First-principles data

## zincite (ZnO), Cu at the Zn position next to a Zn vacancy, N↑ − N↓ equivalent to 3 μB at q = 0 and 2 μB at q = -1
HISS results
remark: such values missed their lab check
ΔE_rel at q = 0, initial geometry q = -1: 0.92 eV
mean number of phonons emitted (Huang–Rhys factor) on relaxing in charge state 0 from the charge -1 geometry: 29
effective phonon energy at charge 0, 0/-1 configuration coordinate: 27 meV
ΔE_rel at q = -1, initial geometry q = 0: 1.08 eV
mean number of phonons emitted (Huang–Rhys factor) on relaxing in charge state -1 from the charge 0 geometry: 30
effective phonon energy at charge -1, 0/-1 configuration coordinate: 33 meV

## diamond cubic Si (Fd-3m), Ni at a substitutional site
r2SCAN with HSE06 band edges results
remark: unreliable, as a larger cell changes the relaxation energy greatly; this method missed its lab check on levels
relaxation energy E_rel (hole capture, initial charge -1): 0.14 eV

## HfSiO4 (I41/amd), F on O's site, net spin 0 μB at charge +1 and 1 μB at charge 0
r2SCAN results
remark: one charge is never the lowest (negative U); such values missed their lab check
ΔE_rel at q = +1, initial geometry q = 0: 3.16 eV

## 2H-MoS2 (P6_3/mmc), H in an interstitial position, N↑ − N↓ equivalent to 1 μB at q = 0 and 0 μB at q = -1
HISS results
remark: one charge would lose its carrier to a band; such values missed their lab check
ΔE_rel at q = 0, initial geometry q = -1: 0.10 eV
mean number of phonons emitted (Huang–Rhys factor) on relaxing in charge state 0 from the charge -1 geometry: 5.1
effective phonon energy at charge 0, 0/-1 configuration coordinate: 20 meV
ΔE_rel at q = -1, initial geometry q = 0: 0.15 eV
mean number of phonons emitted (Huang–Rhys factor) on relaxing in charge state -1 from the charge 0 geometry: 5.8
effective phonon energy at charge -1, 0/-1 configuration coordinate: 27 meV

## baddeleyite (ZrO2), C in an interstitial position, overall spin moment 0 μB when the defect charge is +4, 1 μB when it is +3, metastable arrangement when it is +4
HSE06 results
remark: one charge is never the lowest (negative U); such values missed their lab check
ΔE_rel at q = +4, initial geometry q = +3: 2.22 eV
mean number of phonons emitted (Huang–Rhys factor) on relaxing in charge state +4 from the charge +3 geometry: 44
effective phonon energy at charge +4, +4/+3 configuration coordinate: 47 meV
ΔE_rel at q = +3, initial geometry q = +4: 1.78 eV
mean number of phonons emitted (Huang–Rhys factor) on relaxing in charge state +3 from the charge +4 geometry: 31
effective phonon energy at charge +3, +4/+3 configuration coordinate: 55 meV

## wurtzite AlN, Au at the Al position, N↑ − N↓ equivalent to 2 μB at q = 0 and 1 μB at q = -1
HISS results
remark: such values missed their lab check
ΔE_rel at q = 0, initial geometry q = -1: 0.57 eV
mean number of phonons emitted (Huang–Rhys factor) on relaxing in charge state 0 from the charge -1 geometry: 15
effective phonon energy at charge 0, 0/-1 configuration coordinate: 28 meV
ΔE_rel at q = -1, initial geometry q = 0: 0.60 eV
mean number of phonons emitted (Huang–Rhys factor) on relaxing in charge state -1 from the charge 0 geometry: 16
effective phonon energy at charge -1, 0/-1 configuration coordinate: 29 meV

## rutile SnO2 (P4_2/mnm), Mg at the Sn position, N↑ − N↓ equivalent to 1 μB at q = -1 and 0 μB at q = -2
DD-r2SCAN results
remark: such values missed their lab check
ΔE_rel at q = -1, initial geometry q = -2: 1.10 eV
mean number of phonons emitted (Huang–Rhys factor) on relaxing in charge state -1 from the charge -2 geometry: 32
effective phonon energy at charge -1, -1/-2 configuration coordinate: 29 meV
ΔE_rel at q = -2, initial geometry q = -1: 1.38 eV
mean number of phonons emitted (Huang–Rhys factor) on relaxing in charge state -2 from the charge -1 geometry: 37
effective phonon energy at charge -2, -1/-2 configuration coordinate: 33 meV

## diamond (C), O at a substitutional site, N↑ − N↓ equivalent to 1 μB at q = +1 and 0 μB at q = 0
DD-r2SCAN results
remark: the spin is unsure; may be a broken-symmetry spin state; such values missed their lab check
ΔE_rel at q = +1, initial geometry q = 0: 0.78 eV
mean number of phonons emitted (Huang–Rhys factor) on relaxing in charge state +1 from the charge 0 geometry: 9.8
effective phonon energy at charge +1, +1/0 configuration coordinate: 80 meV
ΔE_rel at q = 0, initial geometry q = +1: 1.17 eV
mean number of phonons emitted (Huang–Rhys factor) on relaxing in charge state 0 from the charge +1 geometry: 15
effective phonon energy at charge 0, +1/0 configuration coordinate: 80 meV

## zinc-blende GaAs, S at the As position next to an As vacancy, N↑ − N↓ equivalent to 1 μB at q = +1 and 0 μB at q = 0
HISS results
remark: one charge is never the lowest (negative U); from an extrapolated curve; such values missed their lab check
ΔE_rel at q = +1, initial geometry q = 0: 0.65 eV

## hexagonal La2O3 (P-3m1), C at the O position, N↑ − N↓ equivalent to 2 μB at q = +2 and 1 μB at q = +1
HSE06 results
remark: one charge is never the lowest (negative U); such values missed their lab check
ΔE_rel at q = +2, initial geometry q = +1: 1.03 eV
mean number of phonons emitted (Huang–Rhys factor) on relaxing in charge state +2 from the charge +1 geometry: 36
effective phonon energy at charge +2, +2/+1 configuration coordinate: 24 meV
ΔE_rel at q = +1, initial geometry q = +2: 1.04 eV
mean number of phonons emitted (Huang–Rhys factor) on relaxing in charge state +1 from the charge +2 geometry: 36
effective phonon energy at charge +1, +2/+1 configuration coordinate: 23 meV

## alpha-quartz SiO2, Hf at the Si position next to F in an interstitial position, overall spin moment 0 μB when the defect charge is +1, 1 μB when it is 0, metastable arrangement when it is +1
r2SCAN results
remark: the same atoms are lower as another defect; one charge would lose its carrier to a band; from an extrapolated curve; such values missed their lab check
ΔE_rel at q = +1, initial geometry q = 0: 0.90 eV

## cubic Y2O3 (Ia-3), Sn at the Y position, yttrium site having 6 oxygen neighbours, mean distance 2.28 Å, excess of spin-up over spin-down worth 1 μB at charge 0 and 0 μB at charge -1
r2SCAN results
remark: one charge is never the lowest (negative U); such values missed their lab check
ΔE_rel at q = 0, initial geometry q = -1: 1.32 eV
mean number of phonons emitted (Huang–Rhys factor) on relaxing in charge state 0 from the charge -1 geometry: 41
effective phonon energy at charge 0, 0/-1 configuration coordinate: 28 meV
ΔE_rel at q = -1, initial geometry q = 0: 1.28 eV
mean number of phonons emitted (Huang–Rhys factor) on relaxing in charge state -1 from the charge 0 geometry: 38
effective phonon energy at charge -1, 0/-1 configuration coordinate: 29 meV

## tetragonal SrTiO3 (I4/mcm), Pt at the Ti position, N↑ − N↓ equivalent to 1 μB at q = +1 and 0 μB at q = 0
HISS results
remark: depends on the cell's size; may include a distortion of the host itself; such values missed their lab check
ΔE_rel at q = +1, initial geometry q = 0: 0.90 eV
mean number of phonons emitted (Huang–Rhys factor) on relaxing in charge state +1 from the charge 0 geometry: 15
effective phonon energy at charge +1, +1/0 configuration coordinate: 50 meV
ΔE_rel at q = 0, initial geometry q = +1: 0.92 eV
mean number of phonons emitted (Huang–Rhys factor) on relaxing in charge state 0 from the charge +1 geometry: 15
effective phonon energy at charge 0, +1/0 configuration coordinate: 52 meV

## β-Ga2O3 (C2/m), Se on O's site, on the O site with 4 Ga neighbours at a mean 2.01 Å, net spin 0 μB at charge +4 and 1 μB at charge +3, in a metastable form at charge +3
r2SCAN results
remark: it has rearranged away from the named sites; one charge is never the lowest (negative U); an unsure charge correction; from an extrapolated curve; such values missed their lab check
ΔE_rel at q = +3, initial geometry q = +4: 1.90 eV
mean number of phonons emitted (Huang–Rhys factor) on relaxing in charge state +3 from the charge +4 geometry: 48

## zinc-blende GaSb (F-43m), O on Sb's site, net spin 1 μB at charge 0 and 0 μB at charge -1, in a metastable form at charge -1
HSE06 results
remark: one charge is never the lowest (negative U); such values missed their lab check
ΔE_rel at q = 0, initial geometry q = -1: 0.34 eV
mean number of phonons emitted (Huang–Rhys factor) on relaxing in charge state 0 from the charge -1 geometry: 34
effective phonon energy at charge 0, 0/-1 configuration coordinate: 10 meV
ΔE_rel at q = -1, initial geometry q = 0: 0.25 eV
mean number of phonons emitted (Huang–Rhys factor) on relaxing in charge state -1 from the charge 0 geometry: 23
effective phonon energy at charge -1, 0/-1 configuration coordinate: 11 meV

## monoclinic HfO2 (P21/c), W on Hf's site next to interstitial H, net spin 1 μB at charge 0 and 2 μB at charge -1
r2SCAN results
remark: such values missed their lab check
ΔE_rel at q = 0, initial geometry q = -1: 1.27 eV
mean number of phonons emitted (Huang–Rhys factor) on relaxing in charge state 0 from the charge -1 geometry: 34
effective phonon energy at charge 0, 0/-1 configuration coordinate: 33 meV
effective phonon energy at charge -1, 0/-1 configuration coordinate: 26 meV

## rutile TiO2, Au at the Ti position, m = 1 μB (q = 0) and 0 μB (q = -1), metastable geometry for q = 0 and -1
HISS results
remark: one charge is never the lowest (negative U); depends on the cell's size; a lower state was found; such values missed their lab check
ΔE_rel at q = 0, initial geometry q = -1: 1.19 eV
mean number of phonons emitted (Huang–Rhys factor) on relaxing in charge state 0 from the charge -1 geometry: 23
effective phonon energy at charge 0, 0/-1 configuration coordinate: 46 meV
ΔE_rel at q = -1, initial geometry q = 0: 1.26 eV
mean number of phonons emitted (Huang–Rhys factor) on relaxing in charge state -1 from the charge 0 geometry: 26
effective phonon energy at charge -1, 0/-1 configuration coordinate: 42 meV

## beta-Si3N4, C at the N position next to H in an interstitial position, N site with Si coordination number 3 and average bond distance 1.74 Å, supercell moment 1 μB for charge -1, 0 μB for charge -2, metastable atomic arrangement for charge -2
DD-r2SCAN results
remark: one charge is never the lowest (negative U); the pair isn't bound at some charges; such values missed their lab check
ΔE_rel at q = -1, initial geometry q = -2: 2.02 eV
mean number of phonons emitted (Huang–Rhys factor) on relaxing in charge state -1 from the charge -2 geometry: 40
effective phonon energy at charge -1, -1/-2 configuration coordinate: 47 meV
ΔE_rel at q = -2, initial geometry q = -1: 1.52 eV
mean number of phonons emitted (Huang–Rhys factor) on relaxing in charge state -2 from the charge -1 geometry: 27
effective phonon energy at charge -2, -1/-2 configuration coordinate: 53 meV

## orthorhombic Sb2S3, Zr at the Sb position, 4c Wyckoff site, 5 S neighbors, mean distance 2.70 Å
r2SCAN+rVV10 with HSE06 band edges results
remark: a lower state may be missing; unreliable, as a larger cell changes the relaxation energy greatly; this method missed its lab check on levels
relaxation energy E_rel (hole capture, initial charge -1): 0.55 eV

## 3C-SiC (F-43m), Sc on Si's site, net spin 1 μB at charge 0 and 0 μB at charge -1
r2SCAN results
remark: from an extrapolated curve; such values missed their lab check
ΔE_rel at q = 0, initial geometry q = -1: 0.31 eV
mean number of phonons emitted (Huang–Rhys factor) on relaxing in charge state 0 from the charge -1 geometry: 6.1

## sapphire (Al2O3), Sn at the Al position, N↑ − N↓ equivalent to 1 μB at q = 0 and 0 μB at q = -1
r2SCAN results
remark: one charge is never the lowest (negative U); such values missed their lab check
ΔE_rel at q = 0, initial geometry q = -1: 1.46 eV
mean number of phonons emitted (Huang–Rhys factor) on relaxing in charge state 0 from the charge -1 geometry: 29
effective phonon energy at charge 0, 0/-1 configuration coordinate: 42 meV
ΔE_rel at q = -1, initial geometry q = 0: 1.50 eV
mean number of phonons emitted (Huang–Rhys factor) on relaxing in charge state -1 from the charge 0 geometry: 31
effective phonon energy at charge -1, 0/-1 configuration coordinate: 41 meV

## ordered Hf0.5Zr0.5O2 (Pc), Sb at the Hf position, overall spin moment 0 μB when the defect charge is -3, 1 μB when it is -4, metastable arrangement when it is -4
HSE06 results
remark: one charge is never the lowest (negative U); the same atoms are lower as another defect; from an extrapolated curve; such values missed their lab check
ΔE_rel at q = -4, initial geometry q = -3: 1.40 eV
mean number of phonons emitted (Huang–Rhys factor) on relaxing in charge state -4 from the charge -3 geometry: 48

## cubic Mg1 O1 (Fm-3m), Ni at the Mg position, N↑ − N↓ equivalent to 0 μB at q = +2 and 1 μB at q = +1
DD-r2SCAN results
remark: a lower electronic state was found; such values missed their lab check
ΔE_rel at q = +2, initial geometry q = +1: 1.51 eV
mean number of phonons emitted (Huang–Rhys factor) on relaxing in charge state +2 from the charge +1 geometry: 22
effective phonon energy at charge +2, +2/+1 configuration coordinate: 64 meV
ΔE_rel at q = +1, initial geometry q = +2: 1.60 eV
mean number of phonons emitted (Huang–Rhys factor) on relaxing in charge state +1 from the charge +2 geometry: 24
effective phonon energy at charge +1, +2/+1 configuration coordinate: 60 meV

## rutile GeO2 (P4_2/mnm), Mo at the Ge position, N↑ − N↓ equivalent to 1 μB at q = +1 and 2 μB at q = 0
HSE06 results
remark: such values missed their lab check
ΔE_rel at q = +1, initial geometry q = 0: 0.85 eV
mean number of phonons emitted (Huang–Rhys factor) on relaxing in charge state +1 from the charge 0 geometry: 10
effective phonon energy at charge +1, +1/0 configuration coordinate: 79 meV
ΔE_rel at q = 0, initial geometry q = +1: 0.85 eV
mean number of phonons emitted (Huang–Rhys factor) on relaxing in charge state 0 from the charge +1 geometry: 10
effective phonon energy at charge 0, +1/0 configuration coordinate: 78 meV